DFT results

adsorbate-free 4H-SiC(11-20) surface, P atom (in PH2; bonded to 2 H, and to C of the surface) of reacted PH3 (split into PH2 (on C) and H (on Si)), coverage 0.93 per nm²
functional: r²SCAN+rVV10
remark: other products may be lower
P-H bond distance: 1.42 Å
P–C bond length to the surface: 1.83 Å
height above the topmost non-hydrogen atom of the adsorbate-free surface: 1.2 Å

amorphous InGaZnO_x (In/Ga/Zn molar ratio 2/3/1), O atom (neighbours Ga at 1.81 Å (which has 4 O), Ga at 1.87 Å (4 O), Zn at 1.92 Å (4 O); 2.65 Å from the defect) at an O vacancy (charge 0; the missing O was bonded to 1 In, 2 Ga and 1 Zn; nearest metals In at 1.6 Å, Ga at 1.7 Å, Ga at 2.3 Å, Zn at 2.8 Å and Ga at 3.4 Å)
functional: HSE06 on r²SCAN geometries
remark: such values missed their lab check; a learned potential made the glass
nuclear quadrupole coupling constant C_Q of ¹⁷O: 5.41 MHz
ηQ: 0.76

O vacancy with added NH near the interface of SiO2 on the polar faces of 4H-SiC, 0.7 Å into the amorphous SiO2 from interface 2, the C face, (000-1), of 4H-SiC against SiO2
functional: r2SCAN
remark: one site in one model; the defect moves or rebonds away from this site; its rebonding leaves an atom further out short of a bond; not checked against measurements
binding energy (positive if bound) relative to a free NH radical, charge -2 before and after: 4.82 eV

Ga on Si's site near the interface of Si3N4 on the polar faces of Al0.25Ga0.75N, 1.9 Å into the amorphous Si3N4 from interface 1, the metal face, (0001), of Al0.25Ga0.75N against Si3N4, at a site bonded to 4 N
functional: HSE06
remark: one site in one model; a metastable level; includes a wider rearrangement of the stack; involves a charge at which the stack's own anions bond to each other; the defect moves or rebonds away from this site; this method missed its lab check
defect transition level (+1/0) above EV of Al0.25Ga0.75N: 2.16 eV
EC − Et (+1/0, Al0.25Ga0.75N): 1.56 eV
(+1/0) charge transition level above the VBM of amorphous Si3N4: 1.50 eV
thermodynamic transition level (+1/0), energy below the conduction band minimum of amorphous Si3N4: 2.94 eV

amorphous InGaZnO4 with 6.9 OH per nm², band of the O-H stretch of hydrogen-bonded OH bonded to Ga and In (one mode per cell) at the reacting site after the step O-H* + TiCl4 → O-TiCl3* + HCl, 1.2 nm² cell
functional: PBEsol
remark: one small patch, and a learned potential made the glass; the product may have lower forms
d_avg of the bonds involved in the stretching mode: 0.987 Å

NH on NH-precovered Ru(10-15) (precoverage 8.9 nm⁻²), 1.35 nm² cell
functional: r²SCAN+rVV10//rev-vdW-DF2
remark: the same calculation in rev-vdW-DF2 missed its lab check on clean surfaces; the layer rearranges into a higher form than its reference, and a lower one may exist
formation energy with NH3(g) and H2(g) as reference states: 0.22 eV
adsorption energy relative to that on the clean surface (positive = destabilized): 0.92 eV

a-InZnO (In:Zn = 1:3), O atom (bonded to 1 In and 3 Zn; 2.62 Å from the defect) at an O vacancy holding one H (charge +1; as H on metal; the missing O was bonded to 1 In and 3 Zn; nearest metals In at 1.8 Å, Zn at 2.1 Å, Zn at 2.2 Å, Zn at 2.2 Å and In at 3.3 Å)
functional: r2SCAN
remark: such values missed their lab check; a learned potential made the glass
nuclear quadrupole coupling constant C_Q of ¹⁷O: -1.51 MHz
ηQ: 0.79

alpha-Al2O3 [R-3c], C on Al's site next to Ca on Al's site, charge +1, spin 1/2, about C1 symmetry, nucleus: Al with 6 O at 1.84 to 1.97 Å, 3.85 Å from the atom with the most spin
functional: DD-PBE0 on HSE06 geometries
remark: a lower, rearranged state exists; the sign means little, as η is near 1
e²qQ/h of ²⁷Al: 2.10 MHz

clean Ir(111), ordered monolayer of the carboxylic acid C11H5F17O2 (R-COOH → RCOO* + ½ H2, R = 1H,1H,2H,2H-perfluorodecyl), 2.62 molecules per nm², 1 per cell
functional: r²SCAN+rVV10 on rev-vdW-DF2 geometries
remark: not checked against measurements
bare-surface work function Φ0: 5.65 eV

wurtzite AlN [P63mc], Ca on Al's site next to Mg on Al's site, charge 0, spin 1, about Cs symmetry, nucleus: N with 3 Al at 1.92 to 1.94 Å and 1 Ca at 2.22 Å, with the most spin
functional: r²SCAN on HSE06 geometries
remark: the ground state is unsure; in a test radical the isotropic part was over 25% off the all-electron value
a_iso(¹⁴N): 21.1 MHz
¹⁴N dipolar HFCC A_dip (A∥ = A_iso + 2A_dip): 16.6 MHz

TMS-functionalized α-cristobalite SiO2(101) with 2.4 O-TMS and 2.4 OH per nm², surface O atom (bonded to H and Si, and to Ga of the adsorbate; 3.3 Å below the adsorbate-free surface's top heavy atom) beside intact adsorbed GaCl3, coverage 0.61 per nm²
functional: r²SCAN+rVV10
remark: one of several forms of this termination
O-H bond distance: 0.97 Å
O-Si bond distance: 1.69 Å
O–Ga bond length to the adsorbate: 2.01 Å

a-InGaO (In:Ga = 3:1), O atom (of a hydroxyl; neighbours In at 2.13 Å (which has 6 O), Ga at 2.20 Å (5 O), In at 2.25 Å (6 O); H at 0.974 Å; 0.97 Å from the defect) at interstitial H (charge +1; as a hydroxyl; nearest metals Ga at 2.2 Å, In at 2.6 Å, In at 2.6 Å, In at 2.7 Å and In at 2.7 Å)
functional: LAK ΔSCF on r²SCAN geometries
remark: a learned potential made the glass; without the cell's charged background, about 0.2 eV higher per unit of positive charge
O 1s core-level shift (CLS) from the mean O binding energy in the pristine film: 1.94 eV

Si0.5Ge0.5(100)-(2×1), with one Cl on each dimer atom, etch step (*Si)2SiCl2 + HCl(g) → (*Si)SiCl3 + *SiH (HCl breaking the Si-Si back bond; once the site has reacted with 1 HCl), at the Si that starts bonded to Cl at 2.06, Cl at 2.07, Si at 2.36 and Si at 2.38 Å, whose 2.38 Å bond breaks, 1.22 nm² cell
functional: transition-state theory on rev-vdW-DF2//r²SCAN+rVV10
remark: r2SCAN+rVV10 missed its lab check on barriers; includes the strain of a crowded layer; one random arrangement of the alloy; other bonds change too
base-10 logarithm of the reaction rate in s⁻¹ per unoccupied site, starting from the gaseous reactant at 1 Torr and 25 °C: -19.3
base-10 logarithm of the reaction rate in s⁻¹ per unoccupied site, starting from the gaseous reactant at 1 Torr and 250 °C: -10.0
base-10 logarithm of the reaction rate in s⁻¹ per unoccupied site, starting from the gaseous reactant at 1 Torr and 600 °C: -4.9
log10 of the rate constant in s⁻¹ for reaction from the adsorbed state at 25 °C: -13.7
log10 of the rate constant in s⁻¹ for reaction from the adsorbed state at 250 °C: -3.5

m-hafnia, N-for-O substitution adjacent to a Ta-for-Hf substitution, on the O site with 3 Hf neighbours at a mean 2.08 Å, net spin 1 μB at charge +3 and 0 μB at charge +2, in a metastable form at charge +2
functional: r2SCAN
remark: one charge is never the lowest (negative U); the pair isn't bound at some charges; such energies were too low in their lab check
classical (Franck-Condon) emission energy for radiative electron capture at charge +3: 2.37 eV

gas-phase ion-pair formation e⁻ + SeH(NEt2) → SeH⁻ + NEt2⁺ (rearranged) + e⁻
functional: ωB97M-V//ωB97X-D3(BJ)
remark: not checked against measurements
0 K thermochemical threshold energy: 4.96 eV

the reaction (CH3)2NNH2* → N(CH3)2* + NH2* on Rh(111) precovered with 1.9 acac per nm², 1.57 nm² cell, acac: acetylacetonate
functional: r²SCAN+rVV10//rev-vdW-DF2
remark: the same calculation in rev-vdW-DF2 missed its lab check on clean surfaces' barriers; any barrier to entering the layer is left out; the slab's lower magnetic state isn't used
TS energy vs. gas-phase reactant: -1.34 eV